DFT results

## trigonal PbS₆Sr₂Zr in P3̄m1, at 4.5 GPa
DFT-PBE results
density of states within about 0.2 eV of the Fermi level: 0.188 states/eV per atom

## hexagonal IMoP in P6̄m2, at 1.5 GPa
PBE+D3(BJ) results
density of states within about 0.2 eV of the Fermi level: 0.661 states/eV per atom

## Au6SnGe in Pmm2, -2.4% biaxial strain in the (001) plane, other dimensions held
DFT-PBEsol results
density of states within about 0.2 eV of the Fermi level: 0.279 states/eV per atom
mean in-plane stress, positive in tension: -7.621 GPa

## tetragonal Ni₅SiZn₄ in P4/mmm
DFT-PBEsol results
density of states within about 0.2 eV of the Fermi level: 0.390 states/eV per atom

## monoclinic B₈CrFe in P2/m, -1.5% uniaxial strain along [100]
DFT-PBEsol results
remark: doubtful
density of states within about 0.2 eV of the Fermi level: 0.172 states/eV per atom

## tetragonal Mo₃N₄Ta₃ in P4mm
DFT-r2SCAN results
density of states within about 0.2 eV of the Fermi level: 0.304 states/eV per atom

## rhombohedral ordered InAs₀.₅Sb₀.₅ in R3̄m, +2% biaxial strain in the (10-10) plane
DFT-r2SCAN results
density of states within about 0.2 eV of the Fermi level: 0.504 states/eV per atom

## orthorhombic C₄FeZn₃ in Immm, at 12 GPa
LAK results
density of states within about 0.2 eV of the Fermi level: 0.315 states/eV per atom

## cubic Ba₂O₆RuTa in Fm3̄m
DFT (LDA) results
density of states within about 0.2 eV of the Fermi level: 0.402 states/eV per atom
spin polarisation near the Fermi level: -51.55 %
largest spin moment on one atom: 0.670 μB

## hexagonal InMg₅ in P6̄2m
revPBE+D3(BJ)+SOC results
remark: doubtful
density of states within about 0.2 eV of the Fermi level: 0.455 states/eV per atom

## monoclinic Si₄Ti₃W in Pm, +0.5% uniaxial strain along [100]
PW91 results
density of states within about 0.2 eV of the Fermi level: 0.558 states/eV per atom

## CsCl-type CaTl in Pm-3m, +1.12% shear strain between [001] and [110]
DFT (LDA) results
density of states within about 0.2 eV of the Fermi level: 0.472 states/eV per atom
mean Fermi velocity: 8.993 10⁵ m/s
energy relative to the unstrained cell: 0.401 meV/atom
shear stress: 0.434 GPa

## orthorhombic MoN₂Ti₃ in Imm2
DFT-PBEsol results
density of states within about 0.2 eV of the Fermi level: 0.651 states/eV per atom

## tetragonal AgNb in P4/mmm, -3% biaxial strain in the (001) plane
optB88-vdW results
density of states within about 0.2 eV of the Fermi level: 0.781 states/eV per atom
mean Fermi velocity: 6.021 10⁵ m/s

## rhombohedral GaMo₃SnZr₃ in R3, +2.25% uniaxial strain along [1-100]
DFT-r2SCAN results
density of states within about 0.2 eV of the Fermi level: 0.964 states/eV per atom

## cubic AgAu₂Pt in F4̄3m, on the lattice of AgAu2In
DFT-PBE results
density of states within about 0.2 eV of the Fermi level: 0.343 states/eV per atom
mean Fermi velocity: 8.579 10⁵ m/s

## monoclinic CN₃Ti₄ in C2/m
DFT-PBE results
density of states within about 0.2 eV of the Fermi level: 0.380 states/eV per atom

## monoclinic Fe₂InP in P2₁
DFT-PBEsol results
density of states within about 0.2 eV of the Fermi level: 0.695 states/eV per atom
spin polarisation near the Fermi level: -58.38 %
largest spin moment on one atom: 1.443 μB

## trigonal Ge₂Pb₃Sn in P3m1
DFT-r2SCAN results
density of states within about 0.2 eV of the Fermi level: 0.174 states/eV per atom

## hexagonal Se₄VW in P6̄m2, -2.25% uniaxial strain along [1-100]
LAK results
density of states within about 0.2 eV of the Fermi level: 0.090 states/eV per atom
spin polarisation near the Fermi level: -40.44 %
largest spin moment on one atom: 1.090 μB

## monoclinic As₂BaPdZn in C2/m, +2.4% biaxial strain in the (001) plane, other dimensions held
revPBE results
density of states within about 0.2 eV of the Fermi level: 0.478 states/eV per atom

## monoclinic ordered W₀.₅Mo₀.₅ in P2/m, +3% biaxial strain in the (001) plane
PW91 results
density of states within about 0.2 eV of the Fermi level: 0.562 states/eV per atom

## 211 MAX phase AlCNb₂, -0.8% biaxial strain in the (11-20) plane
DFT-PBEsol results
density of states within about 0.2 eV of the Fermi level: 0.386 states/eV per atom
energy relative to the unstrained cell: 2.133 meV/atom
mean in-plane stress, positive in tension: -2.961 GPa

## trigonal GePtSb₂Te₅ in P3m1
r2SCAN+rVV10 results
density of states within about 0.2 eV of the Fermi level: 0.635 states/eV per atom

## Hf3Zr2O4N in R3m
vdW-DF results
density of states within about 0.2 eV of the Fermi level: 0.434 states/eV per atom

## cubic AlGeNi₂ in Fm3̄m
AM05 results
density of states within about 0.2 eV of the Fermi level: 0.344 states/eV per atom
mean Fermi velocity: 7.090 10⁵ m/s

## orthorhombic CaO₆SrTa₂ in Amm2, on the lattice of SrCaRu2O6
rev-vdW-DF2 results
density of states within about 0.2 eV of the Fermi level: 0.248 states/eV per atom

## TiW in P21/m, +1% biaxial strain in the (001) plane
LDA (VWN) results
density of states within about 0.2 eV of the Fermi level: 1.188 states/eV per atom
mean Fermi velocity: 3.322 10⁵ m/s

## cubic CdCuEuPd in F4̄3m
DFT-PBEsol results
density of states within about 0.2 eV of the Fermi level: 1.263 states/eV per atom
mean Fermi velocity: 2.446 10⁵ m/s
spin polarisation near the Fermi level: 70.28 %
largest spin moment on one atom: 6.441 μB

## ZrWGa6 in C2/m, +1% biaxial strain in the (010) plane
vdW-DF-cx results
density of states within about 0.2 eV of the Fermi level: 0.337 states/eV per atom

## trigonal Nb₂Te in P3̄m1
DFT-r2SCAN results
density of states within about 0.2 eV of the Fermi level: 0.896 states/eV per atom

## LaFeTe3 in Pm-3m
DFT-PBE results
density of states within about 0.2 eV of the Fermi level: 1.415 states/eV per atom
spin polarisation near the Fermi level: -62.16 %
largest spin moment on one atom: 2.520 μB